First-principles data

r2SCAN gives Mg(SCN)2 (P21/c) (remark: without LO-TO splitting) a top zone-centre optical mode of 2184 cm-1.

r2SCAN+rVV10 gives LiBe2F5 (C2/c, monoclinic) (remark: without LO-TO splitting) a top zone-centre optical mode of 968 cm-1.

r2SCAN gives Rb2CaSnF6 (R-3, rhombohedral) (remark: without LO-TO splitting) a top zone-centre optical mode of 434 cm-1.

r2SCAN+rVV10 gives HgGaBSe4 (Pc, monoclinic) (remark: without LO-TO splitting) a top zone-centre optical mode of 596 cm-1.

r2SCAN+rVV10 gives CsTlTe2 (I-4m2, tetragonal) (remark: without LO-TO splitting) a top zone-centre optical mode of 140 cm-1.

r2SCAN gives Na2Li4Br3Cl3 (Cm, monoclinic) (remark: without LO-TO splitting) a top zone-centre optical mode of 364 cm-1.

r2SCAN predicts that KAuS2 (P4/mbm, tetragonal) (remark: without LO-TO splitting) has a top zone-centre optical mode of 331 cm-1.

r2SCAN+rVV10 gives SrCaIBr3 (Pc) (remark: without LO-TO splitting) a top zone-centre optical mode of 195 cm-1.

HSE06 predicts that Bi2TiMoO8 (C2, monoclinic) (remark: without LO-TO splitting) has a top zone-centre optical mode of 874 cm-1.

r2SCAN+rVV10 predicts that K4HfTe3Cl2 (P21/m, monoclinic) (remark: without LO-TO splitting) has a top zone-centre optical mode of 189 cm-1.

r2SCAN gives Ba3B6O11F2 (P21, monoclinic) (remark: without LO-TO splitting) a top zone-centre optical mode of 1408 cm-1.

r2SCAN+rVV10 predicts that CsBi2ClF6 (Pnnm, orthorhombic) (remark: without LO-TO splitting) has a top zone-centre optical mode of 470 cm-1.